{"formula": "C14H12N2S4", "sg": "P-1", "xc": "SCAN+rVV10", "theoretical direct gap E_g,dir [eV]": 0.939}
{"formula": "cubic Hf₄BN₃", "sg": "Pm-3m", "xc": "AM05", "mean density of states in a window of roughly ±0.2 eV centred on E_F [states/eV per atom]": 0.276, "Voigt–Reuss–Hill shear modulus [GPa]": 178.6, "E_VRH [GPa]": 435.2, "elastic stiffness coefficient c11 [GPa]": 561.7, "elastic stiffness coefficient c12 [GPa]": 105.5, "elastic stiffness coefficient c44 [GPa]": 151.6}
{"formula": "cubic Cu₆SnO₈", "sg": "Fm-3m", "case": "at 6 GPa", "xc": "r²SCAN", "length of lattice vector a [Å]": 9.041, "ρ [g/cm^3]": 5.645, "mean NN distance [Å]": 1.912}
{"formula": "monoclinic Al₃GaN₃P", "sg": "Cm", "xc": "PBE0", "remark": "doubtful: it includes the strain energy of another functional's geometry", "energy relative to the ordered Pm structure [meV per atom]": -1.617}
{"formula": "monoclinic Cs₄NaLiB₂P₄", "sg": "Cm", "xc": "SevenNet-l3i5 (machine-learned potential)", "bulk modulus B [GPa]": 10}
{"formula": "rhombohedral GaAl₃P₃Sb", "sg": "R3m", "xc": "LDA", "lowest zone-centre optic mode frequency (negative when imaginary) [cm-1]": 89.00}
{"formula": "orthorhombic MnFe₃", "sg": "Pmma", "case": "+3% uniaxial strain along [100]", "xc": "HSE06", "total magnetic moment per atom [Bohr magnetons per atom]": 2.9}
{"formula": "tetragonal CaAl₂Te₄", "sg": "I422", "xc": "HSE06", "formation energy from the elements [eV atom⁻¹]": -0.9}
{"formula": "trigonal InAl₅As₄P₂", "sg": "P3m1", "case": "at 4 GPa", "xc": "HSE06", "strong optical absorption onset E_onset at 10 μm⁻¹ [eV]": 3.666, "reflectance at 589 nm [%]": 24.41, "optical constant n at 589 nm": 2.953, "589 nm extinction coefficient": 0.000, "optical constant n at 193 nm": 2.117, "193 nm extinction coefficient": 2.978}
{"formula": "tetragonal ZrTa₂Fe₃", "sg": "P4/mmm", "case": "no spin", "xc": "r²SCAN", "mean density of states in a window of roughly ±0.4 eV centred on E_F [states/eV per atom]": 0.879, "energy difference E − E(FM start) [meV per Fe atom]": 244.1}
{"formula": "ZnSiO3", "sg": "Ibam", "xc": "HSE06", "remark": "doubtful: a label or description may not fit the structure that was computed", "theoretical direct gap E_g,dir [eV]": 5.577}
{"formula": "orthorhombic Ni₄Ru₃Al", "sg": "Pmmm", "case": "+0.75% biaxial strain in the (001) plane", "xc": "r²SCAN", "atomic volume [Å³/atom]": 12}
{"formula": "cubic Ni₂GeS₄", "sg": "Fd-3m", "case": "-3% biaxial strain in the (001) plane", "xc": "r²SCAN", "mean density of states in a window of roughly ±0.4 eV centred on E_F [states/eV per atom]": 0.662, "mean biaxial stress (tension positive) [GPa]": -0.447}
{"formula": "monoclinic CsPF₄", "sg": "C2", "xc": "PBEsol", "theoretical energy band gap [eV]": 4.4}
{"formula": "Ir3AgCu2", "sg": "P3m1", "xc": "r²SCAN", "mean density of states in a window of roughly ±0.2 eV centred on E_F [states/eV per atom]": 0.795}
{"formula": "tetragonal Nb₂MoRu₄Ag", "sg": "P4/mmm", "xc": "optB88-vdW", "theoretical energy band gap [eV]": 0.0}
{"formula": "BaSrScSbO6", "sg": "R3", "case": "on the lattice of BaSrScBiO6", "xc": "DD-r²SCANH", "theoretical direct gap E_g,dir [eV]": 6.043}
{"formula": "orthorhombic LaTaN₂O", "sg": "Fmmm", "case": "+3% uniaxial strain along [100]", "xc": "r²SCAN", "hole effective mass m_h* harmonically averaged over directions [m_0]": 2.274, "strain energy per atom [meV per atom]": 11.63, "uniaxial stress (+ tensile, − compressive) [GPa]": 9.336}
{"formula": "trigonal ZnAg₂C₂O₆", "sg": "P-3", "xc": "r²SCAN", "conduction-band effective mass [m_0]": 0.60}
{"formula": "CrAl2", "sg": "Pnma", "case": "no spin", "xc": "LAK", "mean density of states in a window of roughly ±0.4 eV centred on E_F [states/eV per atom]": 0.529}
{"formula": "LaAg3O4", "sg": "Pm-3n", "xc": "PBEsol", "remark": "without LO-TO splitting", "highest phonon wavenumber at q = 0 (without LO–TO splitting) [cm-1]": 456}
{"formula": "Co4CuAl5", "sg": "R-3m", "xc": "r²SCAN", "length of lattice vector a [Å]": 4.024, "c-axis lattice parameter [Å]": 24.74, "ρ [g/cm^3]": 6.234, "mean NN distance [Å]": 2.437, "shortest Co–X distance (X in the first shell) [Å]": 2.427, "distance from cobalt to the furthest atom in its first coordination sphere [Å]": 2.873}
{"formula": "monoclinic BaAsTe₂F", "sg": "C2/m", "xc": "HSE06+D3(BJ)", "atomic volume [Å³/atom]": 28}
{"formula": "trigonal CoPdAu₂In", "sg": "P3m1", "case": "-2% uniaxial strain along [0001]", "xc": "PBEsol", "total magnetic moment per atom [Bohr magnetons per atom]": 0.0}